DFT results

With PET-OMAD-S (machine-learned potential), we obtain for the magnesium mercury beryllium sulfide MgHgBeS₃ [Imm2] ((001)-plane biaxial strain: -1.5%) (remark: without LO-TO splitting) a highest-frequency Γ mode without LO–TO splitting of 544 cm^-1.
Calculations on Ga₃BNAs₃ [Pmm2] with PET-OMat-S (machine-learned potential) (remark: without LO-TO splitting) yield a highest-frequency Γ mode without LO–TO splitting of 597 cm^-1.